First-principles data

compound & symmetry & method & remark & mixing enthalpy with respect to I4mm K$_{2}$BrClF$_{2}$ and I4mm K$_{2}$IClF$_{2}$ [meV atom⁻¹] \\
\hline
K$_{4}$IBrCl$_{2}$F$_{4}$ & Amm2 & AM05 & doubtful: it includes the strain energy of another functional's geometry & -1.210 \\